Simulation summary

Compound & Symmetry & System & Method & Result \\
\hline
PdHf$_{6}$Mo$_{11}$O$_{48}$ & Cm & - & r2SCAN+rVV10 & shear elastic modulus 23 GPa; Young's modulus E 57 GPa \\
BaPt$_{2}$Zn$_{9}$ & I4$_{1}$/amd & - & r2SCAN meta-GGA & crystallographic density D$_{x}$ 9.18 g/cm3; decomposition energy ΔE$_{d}$ (compound minus competing phases) -7 meV per atom; atomization energy per atom 2.63 eV atom⁻¹; Fermi-level density of states 0.47 per eV per atom \\
L12 HfIr$_{3}$ & - & (211)-oriented surface & r2SCAN meta-GGA & surface energy 3.04 J/m2 \\
tetragonal AgAlBe2Te4 & #82 & - & HSE06 with spin-orbit coupling where it matters, averaged at 300 K, over all directions & HSE06 mean hole effective mass m$_{h}$* 0.49 mₑ \\